First-principles data

Compound  Symmetry  Theory  Result
O$_{5}$SnZn$_{4}$  R3m, no. 160  DFT-PBEsol  ρ 5.950 g/cm3; ⟨d$_{NN}$⟩ 2.001 angstrom; a-axis length 3.246 angstrom; c 42.22 angstrom; average nearest-neighbor distance at the 4-coordinate Sn site 2.298 angstrom
LaMoSb$_{3}$  Pbcm, no. 57  DFT-PBE  ρ 7.617 g/cm3; ⟨d$_{NN}$⟩ 2.931 angstrom; a-axis length 13.40 angstrom; length of lattice vector b 6.412 angstrom; c 6.089 angstrom; average nearest-neighbor distance at the 8-coordinate Mo site 2.852 angstrom
NTaTi  Cmmm, no. 65  DFT-PBE  ρ 10.33 g/cm3; ⟨d$_{NN}$⟩ 2.083 angstrom; a-axis length 7.009 angstrom; length of lattice vector b 7.246 angstrom; c 3.074 angstrom; average nearest-neighbor distance at the 3-coordinate Ta site 2.143 angstrom
CoCuVY  Amm2, no. 38  DFT-PBE  ρ 6.304 g/cm3; ⟨d$_{NN}$⟩ 2.413 angstrom; a-axis length 4.251 angstrom; length of lattice vector b 3.197 angstrom; c 10.17 angstrom; average nearest-neighbor distance at the 11-coordinate Cu site 2.769 angstrom